{"formula": "La4YGa5", "sg": "P4/mmm", "case": "(110) surface, 5.2 Å film", "xc": "r²SCAN+SOC", "surface formation energy [J/m²]": 0.9}
{"formula": "Sr₅CaZn₄ intermetallic", "sg": "P4/mmm, No. 123", "case": "(101)-oriented surface, 11.3 Å thick film", "xc": "PET-OMAD-S (machine-learned potential)", "surface formation energy [J/m²]": 0.6}
{"formula": "CoNi₅ intermetallic", "sg": "P4/mmm, No. 123", "case": "(110)-oriented surface, 3.5 Å thick film", "xc": "EAM (force field)", "surface formation energy [J/m²]": 2.4}
{"formula": "Hf₃TaRh₂ intermetallic", "sg": "P4/mmm, No. 123", "case": "(110)-oriented surface, 6.9 Å thick film", "xc": "optB88-vdW", "remark": "doubtful: it includes the strain energy of another functional's geometry", "surface formation energy [J/m²]": 2.2}